ZnCo2In [P4/mmm]; HSEsol; B0 178 GPa